DFT results

Crystal & Symmetry & System & Method & Remark & Result \\
\hline
gaseous AlH2(NH3)⁺ & - & singlet, cation of: amminedihydridoaluminium & ωB97X-D3(BJ) & - & Al-H distance (center to ligand) 1.554 Å; Al-N distance 1.994 Å; H-Al-H angle 142 degrees; H-Al-N angle 109 degrees \\
aqueous conversion of [TiF(OH)3(H2O)2] (distorted octahedral, singlet) to [TiF(OH)3] (tetrahedral, singlet) & - & balanced by liquid water & PBE0-D3(BJ)/SMD//B3LYP-D4 with no outer waters & not checked against measurements & standard Gibbs energy change at 25 °C -14.3 kJ/mol \\
two-atom system of uncharged Nb and W in free space & - & lowest electronic state found, relative to the separate atoms & scalar-relativistic r²SCAN & not checked against measurements; lacks spin-orbit coupling, which matters here & interaction energy (1.1 Å apart) 127.8 eV; interaction energy (1.2 Å apart) 75.46 eV; interaction energy (1.3 Å apart) 43.24 eV; interaction energy (1.4 Å apart) 23.34 eV; interaction energy (1.5 Å apart) 11.23 eV; interaction energy (1.6 Å apart) 4.129 eV \\
zinc-blende GaP & F-43m & Mn on Ga's site, in its lowest form at each charge & DD-r²SCAN & not checked against measurements & isotropic principal value of the elastic dipole (positive if it expands the crystal) (charge -1, Fermi level at the valence band top) 2.2 eV \\
bare Mo(110) & - & reaction MoOCl4 → MoOCl3* + Cl* at a full inhibitor layer of bis(dimethylamino)dimethylsilane (bound by SiMe2(NMe2)2 → SiC6H17N2* + ½ H2; 2.0 per nm²), 1.54 nm² cell, gas at 10 Pa & transition-state theory on rev-vdW-DF2//r²SCAN+rVV10 & not checked against measurements; an upper limit; the inhibitors move aside, over an unknown barrier; with estimated vibrations & log10 of the reaction probability per collision (400 °C) 0.0 \\
a-Al$_{2}$O$_{3}$ slab with 7.2 surface OH per nm² & - & reaction C6H6O3P* + H* → C6H6 + HO3P* at a full inhibitor layer of phenylphosphonic acid (bound by PhPO3H2 + OH* → PC6H6O3* + H2O; 3.6 per nm²), 1.11 nm² cell & rev-vdW-DF2//r²SCAN+rVV10 & r2SCAN+rVV10 missed its lab check on layers' densities and losses; a higher saddle may lie on the way; one patch of a glass that a learned potential made; the slab has a lower form & activation barrier 2.61 eV \\
polar orthorhombic (Pca21) Hf0.5Zr0.5O2 with Sr on 3.12% of the cation sites and compensating vacancies on 1.56% of the O sites & - & stress-free, one quasi-random Zr16Hf15SrO63 cell & r²SCAN+rVV10 & - & mean Born effective charge of Sr 2.65 e; mean Born effective charge of Hf 5.23 e; mean Born effective charge of Zr 5.30 e; mean Born effective charge of O -2.63 e \\
monoclinic InGaZnO$_{4}$ (indium gallium zinc oxide) & P2/m, no. 10 & (N$_\text{O}$ + Sn$_\text{In}$) complex, with its cations ordered, in its lowest form at each charge & HSE06 & the pair may not be bound; not checked against measurements & transition level above valence band (+1/0) 0.97 eV; pressure coefficient of the transition level's height above the valence band (+1/0) -20 meV/GPa; pressure coefficient of the transition level's depth below the conduction band (+1/0) 43 meV/GPa \\
gas-phase dissociative electron attachment e⁻ + tBu-dad → (CH3)2CNCHCHNC(CH3)3⁻ + CH3 & - & parent molecule: 1,4-di-tert-butyl-1,4-diazabutadiene & ωB97M-V//ωB97X-D3(BJ) & not checked against measurements & thermochemical threshold energy at 0 K 1.69 eV \\
amorphous-phase In$_{2}$O$_{3}$ & - & O atom (bonded to 3 In at 2.06 to 2.23 Å), defect-free, quenched sample 3 & r²SCAN & such values missed their lab check; a learned potential made the glass; the sign means little, as η is near 1 & quadrupole coupling C_Q of ¹⁷O 1.87 MHz; field-gradient asymmetry η 0.92 \\
3-layer stack of BN in Ab Bc Ab stacking & - & sites lettered from the bottom, anions in capitals, doped by two symmetric gates, carriers at 300 K, atoms held fixed & r²SCAN+rVV10 & not checked against measurements & share of the carriers on layer 1 from the bottom with 0.3×10¹³ holes per cm² 0.46; share of the carriers on layer 2 from the bottom with 0.3×10¹³ holes per cm² 0.09; share of the carriers on layer 3 from the bottom with 0.3×10¹³ holes per cm² 0.46 \\
rutile TiO$_{2}$ & - & (110) film clamped to the lattice of IrO2, space group Cmm2, the ideal rutile cell's axes a ≤ b & PBEsol & not checked against measurements & lattice constant a 4.498 Å; lattice constant b 4.498 Å; lattice constant c 3.154 Å; volume per formula unit 31.91 Å³; largest deviation of a cell angle from 90° 0.6 degrees \\
cubic Ni-Al compound NiAl & Pm$\bar{3}$m, no. 221 & in compression along [111], other stresses relaxed & r²SCAN & past the first instability in r2SCAN & transverse strain (along [1-10], at 12% compressive strain) 2.5 %; transverse strain (along [1-10], at 14% compressive strain) 2.9 %; transverse strain (along [1-10], at 16% compressive strain) 3.3 %; transverse strain (along [1-10], at 18% compressive strain) 3.8 %; transverse strain (along [1-10], at 20% compressive strain) 4.3 %; transverse strain (along [1-10], at 22% compressive strain) 4.9 % \\
HF on the 2×1 reconstructed Ge(100) surface terminated by one H per dimer atom & - & coverage 0.78 per nm², intact & RPBE-D3//r²SCAN+rVV10 & not checked against measurements & adsorption energy (negative if bound) -0.17 eV \\
clean W(110) & - & reaction Ru(EtCp)2 → Ru(EtCp)* + EtCp* (Ru(EtCp)2 = bis(ethylcyclopentadienyl)ruthenium), 1.13 nm² cell & RPBE//r²SCAN+rVV10 & r2SCAN+rVV10 missed its lab check on barriers; a higher saddle may lie on the way; crowded by its periodic images & transition-state energy (relative to the separated reactants) -0.27 eV \\
the reaction Al(C2H5)2* + TaI5* → Al(C2H5)2I* + TaI4* on Al-terminated Al3Ta(110) & - & - & harmonic transition-state theory on rev-vdW-DF2 & this method missed its lab check on barriers; further bonds break past the saddle & log10 of the backward rate constant in s⁻¹ (300 °C, per site at unit coverages) -0.8 \\
Ru(0001)-(2×2)-O (0.25 ML, hcp sites) & - & RuO4 adsorbed, 1.01 nm² cell & optB88-vdW//r²SCAN+rVV10 & not checked against measurements; a lower, reacted state exists & molecular adsorption energy (negative if bound) -3.16 eV \\
Cu & Fm-3m & in shear on (111) along [11-2], other stresses relaxed & r²SCAN & - & lowest phonon frequency (over a small supercell's wavevectors without the translations, negative if imaginary, at 10.5% shear strain) 2.28 THz \\
an adlayer of CN on Si-terminated NbSi2(10-12) & - & 1.53 nm² cell & optB88-vdW//rev-vdW-DF2 & not checked against measurements & mean formation energy per adsorbate (0.7 per nm², against CH4(g), NH3(g) and H2(g)) 1.79 eV; mean formation energy per adsorbate (2.6 per nm², against CH4(g), NH3(g) and H2(g)) 1.80 eV; mean formation energy per adsorbate (3.9 per nm², against CH4(g), NH3(g) and H2(g)) 1.84 eV; mean formation energy per adsorbate (5.2 per nm², against CH4(g), NH3(g) and H2(g)) 1.98 eV; mean formation energy per adsorbate (6.5 per nm², against CH4(g), NH3(g) and H2(g)) 2.12 eV \\
amorphous WO$_{3}$ with an OH density of 4.1 nm⁻², as a model of native W oxide & - & reaction [C4H9S]* + MoO2Cl2 → Cl* + [C4H9S]MoO2Cl at a full inhibitor layer of butanethiol (bound by BuSH + OH* → C4H9S* + H2O; 4.1 per nm²), less one molecule per cell,, 1.46 nm² cell & HSE06-D3(BJ)//r²SCAN+rVV10 & not checked against measurements; one patch of a glass that a learned potential made; other bonds change too; the separated products may be too high & reaction energy (from the separated reactants to the separated products) 0.07 eV \\
Si(100)-(2×1), with one OH and one H on each dimer, and every OH on the same side of the row & - & band of the Si-O stretch of O bonded to Hf and Si (mixed with the Hf-O stretch of O bonded to Hf and Si; one mode per cell) at the reacting site after the step O-H* + Hf(NEtMe)4 → O-Hf(NEtMe)3* + HNEtMe, 1.2 nm² cell & r²SCAN+rVV10 & not checked against measurements; this method's intensities are noisy on Si and Ge, and weak ones by twofold or more; the product may have lower forms & infrared intensity (per cell, field normal to the surface) 200 km/mol \\
C-for-P substitution in suspended monolayer black phosphorus & - & - & r²SCAN+rVV10 & such values missed their lab check & transition level above valence band (0/-1) 0.76 eV; transition level below conduction band (0/-1) 0.27 eV; transition level relative to the vacuum level (0/-1) -4.43 eV \\
CCHCHCCHCHCH$_{2}$CO* → CCHCHCCHCHCHCO* + H* on Rh(211) & - & - & r²SCAN+rVV10//rev-vdW-DF2 & not checked against measurements; the slab's lower magnetic state isn't used & reaction energy (each species adsorbed separately) -0.20 eV \\
alpha-quartz SiO$_{2}$ & - & (B$_\text{Si}$ + C$_\text{O}$) complex, charge +1, atom: C with 1 O at 1.28 Å, 1 B at 1.59 Å and 1 Si at 1.98 Å, part of the defect & r²SCAN & - & Bader charge of C (ground state) -0.18 e \\
MFM capacitor of o-phase (Pca21) Hf$_{0.5}$Zr$_{0.5}$O$_{2}$ (001) with its TaN(001) top and bottom electrodes shorted & - & 8 cation planes thick, ordered alloy, rock-salt TaN strained to fit the film, abrupt single-domain model, polarization counted from cubic fluorite, at the interface that the polarization points away from & r²SCAN+rVV10 & not checked against measurements; the electrode is strained by up to 6.9%; the film reconstructed here & areal density of contacts from the film's Zr to the electrode's Ta 11.4 per nm²; shortest length of contacts from the film's Zr to the electrode's Ta 3.32 Å; mean length of contacts from the film's Zr to the electrode's Ta 3.51 Å \\
Ti2AlC & P63/mmc & Co migration by the vacancy mechanism, on Al's site, paired with a vacancy of Al & PBEsol on r²SCAN geometries & not checked against measurements & solute-vacancy binding energy (positive if they attract) 0.35 eV \\
wurtzite AlN & P63mc & Si migration by the interstitial mechanism, path: the lowest for long-range travel within one plane, charge +4 & PBEsol & depends on the cell's size; a rival form or path lies close; not checked against measurements & lowest principal value of the saddle's elastic dipole less the ground state's orientation average (positive if it expands the crystal) 6.8 eV; middle principal value of the saddle's elastic dipole less the ground state's orientation average (positive if it expands the crystal) 7.3 eV; highest principal value of the saddle's elastic dipole less the ground state's orientation average (positive if it expands the crystal) 14.5 eV \\
aqueous conversion of [Co(C2H4NO2)(OH)(H2O)3] (octahedral, quartet, ligand bound by 1 amine N and 1 carboxyl O) to [Co(C2H4NO2)(OH)(H2O)] (tetrahedral, quartet, ligand bound by 1 amine N and 1 carboxyl O) & - & balanced by liquid water; ligand, in any protonation state: glycinate & LC-ωPBE-D3(BJ)/SMD//B3LYP-D4 with no outer waters & not checked against measurements & standard Gibbs energy change at 25 °C -11.5 kJ/mol \\
amorphous mixed oxide of indium, gallium and zinc in the atomic proportions 1:3:6 & - & Zn atom (bonded to 4 O; 2.75 Å from the defect) at an O vacancy holding two H (charge +2; as one H on metal and a hydroxyl; the missing O was bonded to 1 Ga and 3 Zn; nearest metals Ga at 1.8 Å, Zn at 2.1 Å, Zn at 2.3 Å, Zn at 2.8 Å and Zn at 3.3 Å) & LAK on r²SCAN geometries & such values missed their lab check; a learned potential made the glass; the structure isn't a minimum in HSE06 & quadrupole coupling C_Q of ⁶⁷Zn 19.6 MHz \\
cubic AgTe$_{3}$ (silver telluride) & Im$\bar{3}$m, no. 229 & r2SCAN structure & LAK + Boltzmann transport with a constant mean free path & not checked against measurements; without dispersion, so weakly bound layers or chains may lie too far apart; the lattice has imaginary phonons at 295 K in one or more functionals & transverse orbital magnetoresistance Δρ/ρ (averaged over three axes, with field times mean free path at 100 T nm) 4.0 %; transverse orbital magnetoresistance Δρ/ρ (averaged over three axes, with field times mean free path at 1000 T nm) 64 %; longitudinal orbital magnetoresistance Δρ/ρ (averaged over three axes, with field times mean free path at 100 T nm) 1.4 %; longitudinal orbital magnetoresistance Δρ/ρ (averaged over three axes, with field times mean free path at 1000 T nm) 14 % \\
Zn and Zr co-doped wurtzite AlN (16.7% and 16.7% of cation sites, respectively) & - & (0001) film at 0% biaxial strain, one quasi-random Al32Zn8Zr8N48 cell, single domain & r²SCAN & not checked against measurements & elastic constant C11 313 GPa; elastic constant C12 140 GPa; elastic constant C13 120 GPa; elastic constant C33 266 GPa; elastic constant C44 93 GPa \\
cubic OsSi (osmium silicide) & Pm$\bar{3}$m, no. 221 & - & RPBE & not checked against measurements & electron-phonon coupling constant λ 0.201; transport electron-phonon coupling constant λ_tr 0.184; logarithmic average phonon energy ω_log 15.1 meV \\